First-principles data

WC-type ZrSe was studied in r²SCAN (remark: metallic, and in good metals electrons carry most of the heat), where its bulk modulus divided by modulus of rigidity equals 1.62, its longitudinal sound velocity equals 5.72 km s⁻¹, its shear-wave speed cs equals 3.33 km s⁻¹, its average elastic wave velocity vm equals 3.69 km s⁻¹, its Debye temperature θD equals 404 K and its κ_min equals 0.93 W/(m K).
the Zr-Ti-In compound ZrTi₄In (space group Cmmm) was studied in r²SCAN, where its unscreened Drude ħω_p equals 2.41 eV, its lowest bare plasma energy over all polarisations equals 1.93 eV, its energy of the lowest-lying plasmon equals 16.15 eV, its plasmonic figure of merit −ε′/ε″ at 633 nm equals 0.07, its percentage of solar radiation absorbed by an opaque slab equals 40 % and its VLT (10 nm film) equals 20 %.
the Ca-La-Zn compound Ca₂LaZn (space group P4mm) was studied in r²SCAN, where its La 5d orbital occupancy per atom equals 2.8, its La 5d-band center vs. EF (occupied states) equals -1.10 eV, its La 4f orbital occupancy per atom equals 0.1, its La 4f-band center vs. EF (occupied states) equals -0.75 eV, its Zn 3d orbital occupancy per atom equals 10 and its Zn 3d-band center vs. EF (occupied states) equals -7.13 eV.
sodium yttrium neptunium oxide (Na₂YNpO₆) (space group P2₁/c) was studied in r²SCAN, where its main component Vzz of the EFG tensor at Na equals -0.72 ×10²¹ V/m², its η of the EFG at Na equals 0.09, its magnitude of e²qQ/h at the Na site equals 1.80 MHz, its highest zero-field quadrupole resonance frequency of the Na nuclei equals 0.900 MHz, its main component Vzz of the EFG tensor at Y equals 2.32 ×10²¹ V/m² and its η of the EFG at Y equals 0.79.
the Mn-Pd-Al compound MnPd₅Al (space group P4/mmm) was studied in r²SCAN, where its maximum local spin magnetic moment μ_spin within a sphere equals 4.18 μB.
Within r²SCAN, gadolinium yttrium oxide (GdYO₃) (space group Pnma) is found to have an electron band mass of 0.56 m0.
C₂₆H₁₈Cl₂N₂Pd (space group P-1) was studied in r²SCAN+rVV10, where its electron band mass equals 2.80 m0.
Within r²SCAN, the Cr-Al compound Cr₅Al (space group Cmmm) is found to have a C_abs/V of a small sphere in water (400–700 nm) of 8.7 μm²/μm³ and a C_abs/V of a small sphere in water (700–1350 nm) of 2.6 μm²/μm³.
the Pr-Co-Al compound Pr₂Co₆Al₁₉ (space group C2/m) was studied in r²SCAN, where its R(450 nm) equals 50 %, its R(550 nm) equals 51 %, its R(633 nm) equals 50 % and its R(650 nm) equals 50 %.
the Sc-Co-Al compound Sc₈CoAl₂ (space group Immm) was studied in r²SCAN, where its magnetic moment per atom equals 0.30 μ_B/atom.
ZrP2Se (space group Pm) was studied in r²SCAN+rVV10, where its wavelength at the reflectance minimum equals 480 nm and its R at the reflectance dip equals 38 %.
lithium strontium technetium nitride (LiSr₂TcN₄) (space group P2₁/m) was studied in r²SCAN, where its electron effective mass in a direction tilted 10 degrees from the c axis equals 0.63 m0, its electron effective mass along b equals 0.74 m0 and its me* at 10° from the (100) plane normal equals 1.8 m0.
Within HSE06, thallium silver copper fluoride (TlAg₂CuF₈) (space group I-4) is found to have a calculated band gap Eg of 1.09 eV.
Pt₂La₆Se₃S (space group C2/m) was studied in r²SCAN+rVV10, where its atomic volume equals 27.8 A^3/atom.
Within r²SCAN, the Ni-Ru-Zn-Ga compound NiRuZnGa (space group Pmmm) is found to have an average Bader volume of Ni of 12.2 Å³, an average Bader volume of Ru of 16.2 Å³, an average Bader volume of Zn of 10.7 Å³ and an average Bader volume of Ga of 11.5 Å³.
HgCoV2O7 (space group C2) was studied in r²SCAN+U, where its unsigned on-site spin magnetic moment (Co, w/ SOC) equals 2.61 μB.